According to HSE06, a substitutional In impurity at the Sn site (site 4 of 6) in intermetallic Pd6NiAu2Sn6 (#156) (1 out of 18) has a D(E) averaged from about 0.4 eV below to about 0.4 eV above EF of 0.310 states/eV per atom.
According to HSE12, the intermetallic PtNiZn3 (110) surface (#15) (8.2 Å slab) has a D(E) averaged from about 0.2 eV below to about 0.2 eV above EF of 0.225 states/eV per atom.
At the HSE06 level, a substitutional Co impurity at the Fe site in iron gallium silicide (Fe3GaSi2) (#191) (11.1% Co substitution) shows a D(E) averaged from about 0.4 eV below to about 0.4 eV above EF of 0.239 states/eV per atom, a spin polarisation of the electronic states near the Fermi level of -25.74 %, a total magnetic moment per cell of 17.78 μ_B and a largest on-site spin moment of 2.419 μ_B.
At the HISS level, CaSeO3 (P21/c) shows a computed largest energy gap near the Fermi level of 6.631 eV and a computed occupied-unoccupied gap of 6.631 eV.
According to r2SCAN+SOC, the intermetallic BaMg2Au (001) surface (#63) (4.2 Å slab) (remark: doubtful: it includes the strain energy of another functional's geometry) has a surface energy γ of 0.7 J/m².
According to PBEsol, the ordered Zr2CTe0.5Se0.5 (11-20) surface (#187) (6.9 Å slab) has a D(E) averaged from about 0.2 eV below to about 0.2 eV above EF of 0.593 states/eV per atom.
At the PBEsol level, the intermetallic MnFe2PdNi2 (110) surface (#99) (3.7 Å slab) shows a net spin moment of 2.0 μ_B/atom.
At the PBEsol level, B4P2AsSb (Cm) shows an E_form of -0.1 eV per atom.